Computed values

With r²SCAN+rVV10, we obtain for W2AgTe4 (P3m1) a heat of formation of 0.1 eV/atom. Calculations on CeCo2Ga2 (I4/mmm) with r²SCAN (remark: doubtful) yield a heat of formation of -0.3 eV/atom. With PET-OMat-S (machine-learned potential), we obtain for Fe7Cr6 (R-3m) a heat of formation of 0.1 eV/atom. Calculations on C2Si3 (Imma) with TM (remark: doubtful: it includes the strain energy of another functional's geometry) yield a heat of formation of 0.3 eV/atom. Calculations on GaAl3P3As (Pm) with PBEsol yield a heat of formation of -0.5 eV/atom. Calculations on Mo2Sn2C (P63/mmc) with PBEsol yield a heat of formation of 0.0 eV/atom. With PBEsol, we obtain for Sc3RhIr2Ge3 (Amm2) a heat of formation of -1.0 eV/atom. With PBEsol, we obtain for B3Al3As2Sb4 (P3m1) a heat of formation of 0.4 eV/atom. With RPA@r²SCAN, we obtain for CaInCl3 (R3m) a heat of formation of -2.0 eV/atom. Calculations on RbPdAu3C6N6 (P312) with vdW-DF2 (remark: doubtful: it includes the strain energy of another functional's geometry) yield a heat of formation of 0.1 eV/atom. Calculations on C6Br3F3 (C2/c) with rev-vdW-DF2 yield a heat of formation of -0.4 eV/atom. Calculations on Nb2Ru (I4/mmm) with SCAN+rVV10 yield a heat of formation of -0.2 eV/atom. With WC, we obtain for IrNiSi (P4/nmm) (remark: doubtful: it includes the strain energy of another functional's geometry) a heat of formation of -0.5 eV/atom. Calculations on Sn3Se4Te2 (P3m1) with r²SCAN (remark: doubtful: it includes the strain energy of another functional's geometry) yield a heat of formation of -0.1 eV/atom. Calculations on SnGe3Si6 (I-4m2) with HSE06 (remark: doubtful: it includes the strain energy of another functional's geometry) yield a heat of formation of 0.1 eV/atom. Calculations on CrAu3 (I4/mmm) with LDA yield a heat of formation of 0.1 eV/atom. With vdW-DF, we obtain for VSn2PtS8 (P-3m1) (ferromagnetic configuration) (remark: doubtful: it includes the strain energy of another functional's geometry) a heat of formation of -0.6 eV/atom. Calculations on HfZrTiSnS8 (P2/m) with SOGGA11 (remark: doubtful: it includes the strain energy of another functional's geometry) yield a heat of formation of -1.1 eV/atom. With MS1, we obtain for HfMn3Zn8 (P3m1) (remark: doubtful: it includes the strain energy of another functional's geometry) a heat of formation of -0.1 eV/atom. Calculations on NiHg3 (Pm-3m) with PET-OMat-S (machine-learned potential) yield a heat of formation of 0.3 eV/atom. Calculations on PtCu3Al6 (P3m1) with HSE06 (remark: doubtful: it includes the strain energy of another functional's geometry) yield a heat of formation of -0.4 eV/atom. With PBEsol, we obtain for Cs2MgSi (Cmcm) a heat of formation of 0.0 eV/atom. With r²SCAN, we obtain for Rh2NiCu5 (C2/m) (remark: doubtful: it includes the strain energy of another functional's geometry) a heat of formation of 0.1 eV/atom. Calculations on Sr2ZrHfO6 (P21/c) with r²SCAN+rVV10 (remark: doubtful: it includes the strain energy of another functional's geometry) yield a heat of formation of -3.8 eV/atom. Calculations on WNi7 (P-6m2) with SCAN (remark: doubtful: it includes the strain energy of another functional's geometry) yield a heat of formation of 0.1 eV/atom. With r²SCAN, we obtain for Sr3NbFe2S9 (P-3m1) a heat of formation of -1.2 eV/atom. Calculations on Pd7Si (Fm-3m) with TM (remark: doubtful: it includes the strain energy of another functional's geometry) yield a heat of formation of -0.2 eV/atom. With r²SCAN+rVV10, we obtain for Ti4Rh4As3P (Pm) (remark: doubtful: it includes the strain energy of another functional's geometry) a heat of formation of -1.1 eV/atom. With mBEEF, we obtain for Ba2CdPb7 (P-4m2) a heat of formation of -0.4 eV/atom. Calculations on B5NAs2Sb2 (R3m) with MS1 yield a heat of formation of 0.4 eV/atom. With SCAN, we obtain for Mn4GaAl (Cmmm) (remark: doubtful: it includes the strain energy of another functional's geometry) a heat of formation of 0.0 eV/atom. Calculations on Hf2ReS3Se3 (Cm) with rev-vdW-DF2 (remark: doubtful: it includes the strain energy of another functional's geometry) yield a heat of formation of -1.1 eV/atom.